Simulation summary

Formula; System; Method; Remark; Result
a free-standing (100) film of 6 cation layers cut from antipolar orthorhombic (Pbca) Hf0.5Zr0.5O2; indexed on a 10.0 × 5.2 × 5.1 Å cell, Hf and Zr in alternate planes, with 1 H2O taken up on each face per 27 Å² cell; r2SCAN+rVV10; "the same calculation in HSE06 missed its lab check; sensitive to the arrangement of H; the k-mesh can miss a band edge"; ionisation energy (from the bulk band edge, mean of both faces) 6.97 eV
free-standing (110) slab of tetragonal (P42/nmc) HfO2 with 4 cation layers; both surfaces with 2 × (2 F in place of one O) per 26 Å² cell each, indexed to a 3.6 Å × 3.6 Å × 5.2 Å cell; one-shot HSE06 on r2SCAN+rVV10 orbitals and geometries; "not checked against measurements; the film left that phase as it relaxed, and what it became depends on the search; the k-mesh can miss a band edge"; "ionisation energy (mean of both faces) 8.45 eV; electron affinity (mean of both faces) 2.45 eV; calculated band gap (counting any surface states) 6.01 eV"
substrate-free ZrO2 film 3 cation layers thick, cut parallel to the (-111) plane of the monoclinic P21/c crystal; no adsorbates; one-shot HSE06 on r2SCAN+rVV10 orbitals and geometries; "this method missed its lab check; the k-mesh can miss a band edge"; ionisation energy (from the bulk band edge, mean of both faces) 7.88 eV